Simulation summary

NiCu3 (space group C2/m), +2.25% biaxial strain parallel to (001) by EAM (force field) → energy relative to the unstrained cell 6.192 meV/atom, mean in-plane stress, positive in tension 3.565 GPa